Computed values

Formula & Method & Refractive index along the a axis at 589 nm & Refractive index along the b axis at 589 nm & Index of refraction for c-polarized light (589 nm) & measured \\
\hline
stibnite antimony(III) sulfide & r2SCAN+rVV10 shifted to the HSE06 gap & 3.56 & 4.54 & 4.36 & refractive index = 3.308 (at 1550 nm, crystalline state, ellipsometry) \\